First-principles data

With PBEsol, we obtain for FeCoPt2O6 (Cmmm) a net magnetization of 0.50 μB/atom.